DFT results

* Sr2InOsO6 (P21/c), (001) surface, ending in 2 O over InOs, from the bulk band edges: HSE06 electron affinity 2.96 eV
* (100) La$_{4}$O$_{4}$Se$_{3}$ surface (Amm2, No. 38), outermost layer half a layer of LaOSe, subsurface LaO, from the bulk band edges: r2SCAN electron affinity 2.87 eV